Q: What does DFT (PBEsol) give for polar orthorhombic (Pca21) ZrO₂ with Sc on 6.25% of the cation sites and compensating vacancies on 1.56% of the O sites (single-domain (001) epitaxial film at -3% in-plane biaxial strain, single Zr₃₀Sc₂O₆₃ SQS, 1 ∥ long axis, 3 ∥ polarization defined relative to the fluorite phase) (remark: not checked against measurements; functionals disagree widely)?
A: The piezoelectric constant d33,f of a clamped film (along its normal) is -0.72 pm/V.

Task: estimate the r2SCAN meta-GGA result for a Ga atom (bonded to 5 O; 3.53 Å from the defect) at an O vacancy holding one H (charge +1; as H on metal; the missing O was bonded to 1 In and 2 Ga; nearest metals Ga at 1.7 Å, In at 2.2 Å, Ga at 2.5 Å, Zn at 3.0 Å and Ga at 3.5 Å) in underdense amorphous InGaZnO₄ of density 5.53 g/cm³ (remark: such values missed their lab check; a learned potential made the glass).
Answer: quadrupole coupling C_Q of ⁷¹Ga -24.6 MHz and field-gradient asymmetry η 0.54

Q: What does r²SCAN+rVV10 give for one Li atom on free-standing monolayer h-BN with a single B vacancy, at 2% biaxial tension (where it lands)?
A: The Bader charge of Li is 0.90 e, the Hirshfeld moment of Li is 0.02 μB, the net spin moment is 2 μB and the shortest Li-N distance is 1.97 Å.

Q: What does transition-state theory on HSE06-D3(BJ)//r²SCAN+rVV10 give for the reaction MoOF3* + H2 → MoHOF2* + HF on surface-methylated a-SiO₂ mimicking SiOCH (per nm²: 2.8 Si-CH₃, 1.4 OH) with O-MoOF₃* grafted by reaction of MoOF₄ at O-H* (byproduct HF) (1.45 nm² periodic slab, gas held at 10 Pa) (remark: not checked against measurements; one patch of a glass that a learned potential made; the reference surface relaxed to a lower form; the slab may have a lower form)?
A: The Arrhenius activation energy of the reaction from the adsorbed state (250 °C) is 1.57 eV, the log10 of the rate constant of the reaction from the adsorbed state in s⁻¹ (250 °C) is -3.9, the log10 of the reverse rate constant in s⁻¹ (250 °C) is 3.7, the Arrhenius activation energy of desorption of the gaseous product (250 °C) is 0.46 eV, the log10 of the rate constant of desorption of the gaseous product in s⁻¹ (250 °C) is 11.3 and the log10 of the reaction probability per collision (250 °C) is -17.6.

Q: What does r²SCAN + defect scattering theory give for Pd_{Si} in Pd₂Si in P6̄2m (Wyckoff position 2c (Si)) (remark: not checked against measurements; the crystal distorts easily, so it may depend on the cell; may not be converged with the cell's size; a host atom left its site as it relaxed; may depend on the cell's size)?
A: The residual resistivity in the dilute limit (averaged over directions) is 54.6 μΩ cm per at.%, the residual resistivity in the dilute limit (along a) is 64.8 μΩ cm per at.% and the residual resistivity in the dilute limit (along c) is 34.1 μΩ cm per at.%.

Q: What does optB88-vdW//rev-vdW-DF2 give for SiF3I adsorbed on Mo/Si-terminated tetragonal MoSi2(110) (remark: the same calculation in rev-vdW-DF2 missed its lab check on binding energies)?
A: The harmonic free energy of adsorption at 10 Pa (200 °C) is 0.39 eV, the harmonic free energy of adsorption at 10 Pa (300 °C) is 0.63 eV and the harmonic free energy of adsorption at 10 Pa (400 °C) is 0.87 eV.

Q: What does PBE0-D3(BJ)//ωB97X-D3(BJ) give for the loss of F⁻ from FSO₃H on gas-phase electron attachment to leave neutral SO₂(OH) (parent molecule: fluorosulfonic acid) (remark: not checked against measurements)?
A: The thermochemical threshold energy at 0 K is 1.19 eV.

Task: estimate the HSE06 hybrid DFT result for Cu₄KAs₂ in R3̄m (after r2SCAN structural relaxation).
Answer: product ρλ of resistivity and mean free path (constant mean free path, along a) 14.7 ×10⁻¹⁶ Ω m², product ρλ of resistivity and mean free path (constant mean free path, along c) 3920 ×10⁻¹⁶ Ω m² and product ρλ of resistivity and mean free path (constant mean free path, from the conductivity's mean over directions) 22.1 ×10⁻¹⁶ Ω m²